Calculated properties

| formula | symmetry | system | lab value | theory | remark | surface energy γ [J/m^2] |
|---|---|---|---|---|---|---|
| monoclinic TiPdSi2 (titanium palladium silicide) | #11 | (010) facet, 3.5 Å film | - | DFT (PBE) | - | 1.33 |
| LaB6 | Pm-3m | (110) surface, 8.8 Å film | - | DFT (PBE) | - | 2.80 |
| ZnGa2S4 | I-42m | (101) surface, 4.7 Å film | - | DFT (PBEsol) | - | 0.63 |
| tetragonal SiO2 (110) | #82 | 12.5 Å film | SiO2 (phase not stated): mean surface energy = 0.3 J/m² | MACE-MPA-0 (machine-learned potential) | doubtful | 1.57 |
| LaAgOS | P4/nmm | (100) surface, 12.3 Å film | - | MACE-MPA-0 (machine-learned potential) | - | 0.82 |
| WP2 | Cmc21 | (010) surface, 5.6 Å film | - | DFT (r2SCAN) | doubtful: it includes the strain energy of another functional's geometry | 1.49 |
| monoclinic PbSeO3 (001) | #11 | 6.4 Å film | - | PET-OMat-S (machine-learned potential) | - | 0.09 |
| marcasite-type RuAs2 (100) | - | 13.7 Å film | - | AM05 | doubtful: it includes the strain energy of another functional's geometry | 2.18 |
| rocksalt TaC (001) | #225 | 11.1 Å film | TaC (phase not stated): mean surface energy = 1.29 J/m² (1373 K) | WC | doubtful: it includes the strain energy of another functional's geometry | 1.81 |
| rock-salt ZrN | Fm-3m | (110) surface, 4.8 Å film | - | PET-OMat-S (machine-learned potential) | - | 2.44 |
| tetragonal SrCo2As2 (strontium cobalt arsenide) | #139 | (101) facet, 7.5 Å film | - | AM05 | - | 1.06 |
| body-centered cubic Au (110) | - | 4.7 Å film | Au (fcc, Fm-3m): mean surface energy = 1.4 J/m² | MACE-MPA-0 (machine-learned potential) | - | 0.76 |
| cubic RbBr (rubidium bromide) | #221 | (110) facet, 5.6 Å film | - | DFT-LDA | - | 0.23 |
| trigonal PdPtSbBi (11-20) | #156 | 4.2 Å film | - | BLYP | doubtful: it includes the strain energy of another functional's geometry | 0.27 |
| monoclinic ordered In0.8Ga0.2Sb (010) | #8 | 4.6 Å film | - | DFT (PBE) | - | 0.29 |
| orthorhombic ordered In0.5Al0.5P (100) | #31 | 8.0 Å film | - | DFT (PBEsol) | - | 0.71 |
| tetragonal Na6PbO5 (sodium lead oxide) | #107 | (100) facet, 3.9 Å film | - | DFT (PBE) | - | 0.93 |
| rhombohedral MoSiC2 (11-20) | #160 | 4.7 Å film | - | PET-OMat-S (machine-learned potential) | - | 1.87 |
| tetragonal HfO2 (100) | - | 5.3 Å film | - | revPBE | doubtful: it includes the strain energy of another functional's geometry | 1.56 |
| FeTeS | Pmn21 | (100) surface, 7.2 Å film | - | SevenNet-l3i5 (machine-learned potential) | - | 0.71 |
| rhombohedral Sb | R-3m | (11-20) surface, 8.8 Å film | - | MACE-MPA-0 (machine-learned potential) | - | 0.33 |
| tetragonal Au-Tl compound AuTl2 (101) | #140 | 9.1 Å film | - | SevenNet-0 (machine-learned potential) | - | 0.19 |
| MoAl5 | P6322 | (10-10) surface, 8.5 Å film | - | DFT (PBEsol) | doubtful: it includes the strain energy of another functional's geometry | 2.11 |
| tetragonal GaSb (gallium antimonide) | #119 | (100) facet, 8.2 Å film | - | DFT (PBE) | - | 0.40 |